Simulation summary

At the DFT (PBEsol) level, the Mo-Cu-Ru-Ni compound MoCuRu3Ni3 (space group Pmm2) shows a DOS near E_F (about ±0.4 eV) of 1.018 states/eV per atom, a polycrystalline shear modulus in the Voigt-Reuss-Hill approximation of 96.66 GPa, a Young's modulus (Voigt–Reuss–Hill average) of 257.4 GPa, a maximum zone-centre phonon frequency ω_max of the modelled cell of 280.1 cm^-1, an E_mix (ref. MoRu4Ni3 and MoCu4Ni3, both Pmm2) of -19.31 meV/atom and a ν_H of 0.332.

At the DFT (r2SCAN) level, a neutral interstitial copper atom (Cu_i) in cesium zinc silicide Cs2ZnSi (space group Cmcm) (periodic cell with 32 atoms) shows a displacement d_max of the most displaced host atom of 1.247 Å.

At the DFT (r2SCAN) level, the Cu-Pt-Ni-Al compound Cu2PtNiAl4 (space group P4/mmm) shows a DOS near E_F (about ±0.4 eV) of 0.221 states/eV per atom, a polycrystalline shear modulus in the Voigt-Reuss-Hill approximation of 61.95 GPa, a Young's modulus (Voigt–Reuss–Hill average) of 165.2 GPa, an elastic stiffness c11 of 203.8 GPa, an elastic stiffness c12 of 145.4 GPa and an elastic stiffness c13 of 149.2 GPa.

At the HISS level, CN3Nb2Ti2 (space group P4/mmm) shows a DOS near E_F (about ±0.2 eV) of 0.332 states/eV per atom.

At the DFT (PBEsol) level, a neutral Sb vacancy (site 1 of 5) in Ga6PSb5 (space group P3m1) (36-atom cell, from the pure elements) (remark: doubtful) shows a formation enthalpy of 2.49 eV.

At the vdW-DF3-opt2 level, Ca2Cl2Te (space group P-3m1) shows a volume of 27.5 A^3/atom.

According to r2SCAN+rVV10, a (1 0 0)-oriented B2LaNRh2 surface (space group I4/mmm) (film 9.7 angstroms in thickness) has a DOS near E_F (about ±0.2 eV) of 0.255 states/eV per atom.

At the SevenNet-l3i5 (machine-learned potential) level, a neutral carbon-site vacancy (VC) in CNZr3 (space group R3m) (35 atoms per supercell, pure elements as reference) shows a formation enthalpy of 1.77 eV.

According to DFT (r2SCAN), BeCdSeTe3Zn2 (space group Cm) has a harmonic average of the effective mass of holes over crystal directions of 0.345 m₀, a polycrystalline shear modulus in the Voigt-Reuss-Hill approximation of 23.63 GPa, a Young's modulus (Voigt–Reuss–Hill average) of 61.33 GPa, an E_mix (ref. BeZn3SeTe3 and BeCd3SeTe3, both Cm) of 12.08 meV/atom, a ν_H of 0.298 and a polycrystalline longitudinal sound velocity of 3.870 km s⁻¹.

According to HSE06+D3(BJ), a sheet of Hf2ZrNbS8 (space group Pm) (2 layers) has a DOS near E_F (about ±0.2 eV) of 0.218 states/eV per atom.

According to DFT (PBEsol), the (0 0 1) surface plane of Au-Cu-In compound Au8CuIn2 (space group Immm) (film 17.7 angstroms in thickness) has a vacuum work function of 4.66 eV.

According to DFT-LDA, bismuth replacing germanium (BiGe) in Ge2SnTe4 (space group P-1) (1 of 10 replaced) has a DOS near E_F (about ±0.4 eV) of 0.403 states/eV per atom.

According to DFT (PBEsol), a (001) surface slab of niobium gallium fluoride NbGaF6 (~13 Å thick, indexed on the ordered crystal's axes, outermost F replaced by Cl) has an IP of 7.25 eV.

At the hybrid DFT (HSE06) level, Hg substituting for Au in Sr2AuGa4Ge3 (space group P-4m2) (1 in 4) shows a DOS near E_F (about ±0.4 eV) of 0.264 states/eV per atom.

According to DFT (r2SCAN), Ag substituting for Sb in Hf4Bi2SbP (space group P-3m1) (1 in 4) has an a of 3.942 Å, a lattice parameter c of 13.62 Å, an avg. dopant–NN distance (6 neighbors) of 2.755 Å and a change in average atomic volume of -0.578 %.

At the hybrid DFT (HSE06) level, neutral interstitial nitrogen (N_i) in GeNTi3 (space group Cmcm) (30 atoms per supercell, pure elements as reference) (remark: doubtful: it includes the strain energy of another functional's geometry) shows a formation enthalpy of 0.21 eV.

At the DFT (r2SCAN) level, a neutral nickel antisite on the aluminum site (NiAl) (8-fold site) in Pt-Ni-Ag-Al compound PtNi6AgAl8 (space group Cmmm) (periodic cell with 32 atoms) shows an average outward displacement of the defect's nearest neighbors of -0.001 Å and a displacement d_max of the most displaced host atom of 0.087 Å.

According to hybrid DFT (HSE06), the (100) surface of W6Ag (space group C2/m) (9.4 Å film) (remark: doubtful: it includes the strain energy of another functional's geometry) has a surface energy of 3.62 J/m2.

According to PET-MAD-S 1.6 (machine-learned potential), a neutral gallium antisite on the palladium site (GaPd) in Ca-Pd-Ga compound Ca2Pd3Ga (space group R-3m) (24 atoms per supercell, pure elements as reference) has a formation enthalpy of 0.63 eV.

According to DFT (PBEsol), the (110) surface of Ba2Sn3O8 (space group C2/m) (17.1 Å film) has an IP of 4.97 eV.

According to HISS, a (0 1 0)-oriented HgSTe3Zn3 surface (space group Amm2) (film 17.0 angstroms in thickness) has an IP of 5.97 eV.

According to ωB97X, Ga2Al2P3Sb (space group P3m1) has a calculated widest gap in the density of states around E_F of 4.780 eV and a calculated HOMO-LUMO energy gap ΔE_HL of 4.780 eV.

According to OFR2, the Pd-Au-Cu compound Pd5Au2Cu (space group I4/mmm) has a DOS near E_F (about ±0.4 eV) of 1.073 states/eV per atom.

According to PET-OMAD-S (machine-learned potential), IrRh2Zn (space group I4/mmm) has a B_0 of 245 GPa.

According to hybrid DFT (HSE06), Cd substituting for Cu in La8CoCu2 (space group C2/m) (1 in 6) has a ΔE_sub of -0.02 eV.

At the r2SCAN+SOC level, the (0 1 0) surface plane of Sc-Cu-Ga compound ScCuGa2 (space group Cmcm) (film 9.6 angstroms in thickness) shows a vacuum work function of 3.70 eV.

According to DFT-LDA, the nickel zinc carbide Ni3ZnC (space group Pm-3m) has a DOS near E_F (about ±0.4 eV) of 0.705 states/eV per atom.

According to DFT (PBEsol), the cadmium mercury telluride Cd4HgTe5 (space group Cm) (remark: without LO-TO splitting) has an ω_max(Γ) of 152 cm^-1.

At the hybrid DFT (HSE06) level, Pd2Sn2Te7Se (space group P1) (remark: doubtful: it includes the strain energy of another functional's geometry) shows a formation enthalpy of -0.19 eV/atom.

At the hybrid DFT (HSE06) level, MgFeAlO4 (space group Imma) shows a calculated widest gap in the density of states around E_F of 4.133 eV, a calculated HOMO-LUMO energy gap ΔE_HL of 4.133 eV and a max. atomic spin moment m_s of 4.162 μ_B.

At the DFT (PBEsol) level, the (1 1 0) surface plane of lutetium zirconium oxide Lu2Zr2O7 (space group C2/m) (film 16.3 angstroms in thickness) shows an IP of 6.59 eV.

According to DFT (r2SCAN), the calcium cobalt arsenide CaCo4As2 (space group P42/mnm) has an a of 7.244 Å, a lattice parameter c of 3.821 Å, a density of 7.049 g/cm³, an avg. NN distance r_NN of 2.474 Å and a minimum distance between any two atoms of 2.404 Å.